DFT results

Q: What does TPSS give for neutral Sb on the Al site in tetragonal InAl2Sb3 (I-4m2, #119) (30-atom cell, from the pure elements) (remark: doubtful: it includes the strain energy of another functional's geometry)?
A: The E_form is 1.56 eV.

Q: What does WC give for monoclinic Ag4PdCuSn2 (Pm, #6)?
A: The mean density of states in a window of roughly ±0.4 eV centred on EF is 0.304 states/eV per atom.